fluorine-passivated wurtzite ZnO(10-10) with 11.9 fluorine atoms per nm², ligand transfer F* + SiCl(CH3)3 → Cl* + SiF(CH3)3, which hands Cl to a top Zn atom (originally bonded to 4 F and 1 O), 1.34 nm² cell by HSE06-D3(BJ)//r2SCAN+rVV10 (remark: not checked against measurements; the surface is metastable, as it has a lower form) => adsorption energy before reaction (negative if bound) -0.66 eV, reaction energy (from the separated reactants to the separated products) -0.95 eV, reaction energy (from the separated reactants to the adsorbed products, before desorption) -1.08 eV, desorption energy of the gaseous product 0.13 eV